Computed values

Y-Cd compound YCd3 (Fm-3m, #225) | AM05 (remark: doubtful: it includes the strain energy of another functional's geometry) | formation energy: -0.31 eV/atom
Ta2Mo3W3 (Pmmn), 2 + 2 superlattice | DFT-r2SCAN | formation energy: -0.11 eV/atom
TiV2MoN2 (titanium vanadium molybdenum nitride) (Imm2, #44) | DFT-PBEsol | formation energy: -0.97 eV/atom
B11 TiAu (P4/nmm, #129) | BLYP (remark: doubtful: it includes the strain energy of another functional's geometry) | formation energy: -0.39 eV/atom
Na2ZnFeF6 (sodium zinc iron fluoride) (C2/m, #12), 1 + 1 superlattice | DFT-PBEsol | formation energy: -2.33 eV/atom
W-Ir-Ga compound WIr2Ga (P4/mmm, #123) | RPA@r²SCAN | formation energy: -0.40 eV/atom
Fe-Co-Mn-Ni compound Fe4Co2MnNi (Pmmm, #47), 1 + 1 superlattice | DFT (LDA) (remark: doubtful) | formation energy: -0.02 eV/atom
niobium diarsenide (C2/m, #12) | DFT-r2SCAN | formation energy: -0.62 eV/atom
TaZrInGa (P4mm) | rMS-RPBEl (remark: doubtful: it includes the strain energy of another functional's geometry) | formation energy: -0.23 eV/atom
D022 VPd3 (I4/mmm) | DFT-PBEsol | formation energy: -0.27 eV/atom
Cu2InAlS2TeSe (P1, #1), 2 + 2 superlattice | DFT-PBEsol | formation energy: -0.50 eV/atom
NbPtSi (niobium platinum silicide) (Pnma, #62) | PET-OMat-S (machine-learned potential) | formation energy: -0.83 eV/atom
InGa3P2As2 (P-4m2, #115) | DFT-HSE06 (remark: doubtful: it includes the strain energy of another functional's geometry) | formation energy: -0.43 eV/atom
Ti-V-Cr compound Ti10VCr (P-62m, #189), 1 + 1 superlattice | revTPSS (remark: doubtful: it includes the strain energy of another functional's geometry) | formation energy: 0.12 eV/atom
TaVSi4 (P4/nmm), 2 + 2 superlattice | DFT-PBEsol | formation energy: -0.50 eV/atom
TaRhAu (I4mm) | PET-OMAD-S (machine-learned potential) | formation energy: -0.40 eV/atom
SrMg2SnGe (strontium magnesium tin germanide) (I4mm, #107), 1 + 1 superlattice | DFT-r2SCAN | formation energy: -0.51 eV/atom
BaAg2Ge2 (barium silver germanide) (I4/mmm, #139) | PET-MAD-S 1.6 (machine-learned potential) | formation energy: -0.37 eV/atom
L12 TiIr3 (Pm-3m) | DFT-HSE06 | formation energy: -0.86 eV/atom
Ti-Fe-Al-Ga compound Ti2Fe4AlGa (Pmma, #51), 2 + 2 superlattice | PET-OMat-S (machine-learned potential) | formation energy: -0.35 eV/atom
Sr2OTe (P4/nmm) | MACE-MPA-0+D3(BJ) (machine-learned potential) | formation energy: -2.36 eV/atom
K4Sn2Ge2As2SbP (Pm, #6), 2 + 2 superlattice | SevenNet-l3i5 (machine-learned potential) | formation energy: -0.34 eV/atom
BaPtGaSnGe (Amm2, #38), 2 + 2 superlattice | r²SCAN+SOC (remark: doubtful: it includes the strain energy of another functional's geometry) | formation energy: -0.70 eV/atom
B2 VRu | DFT-PBEsol | formation energy: -0.22 eV/atom
Cu3Sn (I4/mmm) | vdW-DF-C09 | formation energy: 0.06 eV/atom [experiment: Cu3Sn (phase not stated): formation enthalpy -30.1 kJ/mol, or -0.0781 eV/atom]
Ag-Cu compound AgCu (R-3m, #166) | DFT-PBEsol | formation energy: 0.12 eV/atom
KAu2P (potassium gold phosphide) (I-42d, #122) | DFT-HSE06 (remark: doubtful) | formation energy: -0.41 eV/atom
HfZrN2 (hafnium zirconium nitride) (P6_3/mmc, #194) | DFT-PBEsol | formation energy: -2.01 eV/atom
Nb-W-Ir compound NbWIr6 (P-6m2, #187), 1 + 1 superlattice | rSCAN (remark: doubtful: it includes the strain energy of another functional's geometry) | formation energy: -0.51 eV/atom
Mn2VSi (F-43m) | RPA@PBEsol (remark: doubtful: it includes the strain energy of another functional's geometry) | formation energy: -0.18 eV/atom
Ti-Sn-Pb compound Ti6SnPb (F4_132, #210), 2 + 2 superlattice | DFT-r2SCAN | formation energy: -0.24 eV/atom
LaCuHg2 (Cmcm) | PET-MAD-S 1.6 (machine-learned potential) | formation energy: -0.29 eV/atom